Calculated properties

Within LAK on r2SCAN geometries, an O atom (neighbours Ga at 1.89 Å (which has 4 O), In at 2.08 Å (3 O), In at 2.17 Å (5 O); 3.21 Å from the defect) at an O vacancy holding one H (charge 0; as H on metal; the missing O was bonded to 2 In, 1 Ga and 1 Zn; nearest metals Ga at 1.8 Å, Zn at 2.0 Å, In at 2.3 Å, In at 3.6 Å and In at 3.7 Å) in amorphous InGaZnO4 cooled from the melt at 270 K/ps (remark: not checked against measurements; a learned potential made the glass; this form is never the stable one in HSE06) is found to have an isotropic component of the ¹⁷O hyperfine tensor of -68.4 MHz, a smallest-magnitude ¹⁷O A-tensor principal component of -56.5 MHz, a principal value of A(¹⁷O) with the second-largest magnitude of -57.1 MHz and a principal ¹⁷O HFCC (largest in magnitude) of -91.4 MHz.